Ti6Co5Pt (Immm) / r2SCAN with spin–orbit coupling / orbital moments (spins along c, Pt) 0.026 μB / orbital moments (spins along a, Pt) 0.024 μB
MnPd<sub>2</sub>Pt<sub>9</sub> (P4/mmm, tetragonal) / r2SCAN with spin–orbit coupling / orbital moments (spins along c, Mn) 0.029 μB / orbital moments (spins along [110], Mn) 0.035 μB / orbital moments (spins along [110], Pd) -0.001 μB
BaLa<sub>2</sub>IrO<sub>6</sub>(O<sub>2</sub>) (P2/m, monoclinic) / r2SCAN with spin–orbit coupling / orbital moments (spins along [1 0 −0.07], Ir) -0.032 μB / orbital moments (spins along b, Ir) -0.002 μB
FeB-type MnB (Pnma) / r2SCAN with spin–orbit coupling / orbital moments (spins along b, Mn) 0.023 μB / orbital moments (spins along a, Mn) 0.021 μB
FePd<sub>4</sub>Ag<sub>2</sub> (R-3m, rhombohedral) / r2SCAN with spin–orbit coupling / orbital moments (spins along c, Fe) 0.076 μB / orbital moments (spins along a, Fe) 0.046 μB
Na<sub>3</sub>Bi<sub>2</sub>CrSe<sub>6</sub> (C2/m, monoclinic) / r2SCAN with spin–orbit coupling / orbital moments (spins along [1 0 0.05], Bi) -0.002 μB / orbital moments (spins along b, Bi) -0.002 μB
Mn<sub>4</sub>Fe<sub>2</sub>SnSi (P-4m2, tetragonal) / r2SCAN with spin–orbit coupling / orbital moments (spins along b, Fe) 0.050 μB / orbital moments (spins along b, Sn) 0.001 μB / orbital moments (spins along a, Fe) 0.049 μB / orbital moments (spins along a, Sn) 0.002 μB
tetragonal B2Fe2Rh5Zn (No. 127) / r2SCAN with spin–orbit coupling / orbital moments (spins along c, Fe) 0.059 μB / orbital moments (spins along a, Fe) 0.073 μB
MnNi2 (I41/amd) / r2SCAN with spin–orbit coupling / orbital moments (spins along c, Mn) 0.013 μB / orbital moments (spins along a, Mn) 0.013 μB
ScCrPt<sub>6</sub> (P4/mmm, tetragonal) / r2SCAN with spin–orbit coupling / orbital moments (spins along c, Cr) 0.103 μB / orbital moments (spins along a, Cr) 0.094 μB
Y2CoNi (P21/m) / r2SCAN with spin–orbit coupling / orbital moments (spins along [1 0 0.21], Co) 0.064 μB / orbital moments (spins along [1 0 0.21], Ni) 0.022 μB / orbital moments (spins along [0.10 0 1], Co) 0.063 μB / orbital moments (spins along [0.10 0 1], Ni) 0.023 μB
Gd2GeBr2 (P-3m1) / r2SCAN with spin–orbit coupling / orbital moments (spins along [0.13 0.25 1], Gd) 0.010 μB